DFT results

HSE06-D3(BJ)//r²SCAN+rVV10 gives the reaction GeH4(g) + Cl* → H* + GeH3Cl(g) (exchange with a surface group; the two bonds swap partners) at a surface Si atom on Cl-covered Si(001)-2×1, with one Ge atom just under the site (2.36 nm² cell) (remark: not checked against measurements) an adsorption energy of the reactant before it reacts (negative values mean binding) of -0.17 eV, an energy of the separated products relative to the separated reactants of 0.28 eV, an E(adsorbed products) − E(separated reactants), before desorption of 0.19 eV and a desorption energy of the gas-phase product of 0.10 eV.